DFT results

Task: estimate the PBEsol result for FeV₂O₆ (iron vanadium oxide) (C2/m).
Answer: calculated energy gap 0.00 eV